DFT results

- V3Ni in Pm-3n, (211) surface: DFT-r2SCAN work function 4.0 eV